First-principles data

amorphous InGaZnO4, In atom (bonded to 5 O; 3.99 Å from the defect) at interstitial H (charge +1; as a hydroxyl; nearest metals Zn at 2.2 Å, Zn at 2.4 Å, Zn at 2.7 Å, In at 2.7 Å and In at 2.9 Å) by r2SCAN (remark: such values missed their lab check, which had only other elements; a learned potential made the glass) => ¹¹⁵In quadrupolar coupling constant C_Q 265 MHz, asymmetry parameter η of the electric field gradient tensor 0.54